Calculated properties

| crystal | symmetry | case | functional | result |
|---|---|---|---|---|
| monoclinic zirconia | P21/c, monoclinic | at 600 kelvin | DFT-r2SCAN | cubic forces at classical thermal displacements percent of harmonic 17; four phonon percent of heat carrying phonons scattering 8; tunnelling percent of conductivity 14 |
| tetragonal BaO2 | I4/mmm | - | DFT-r2SCAN | strongest infrared line 169 cm-1; strongest infrared line's intensity 630 km/mol; total infrared intensity 917 km/mol; highest polar longitudinal frequency 355 cm-1 |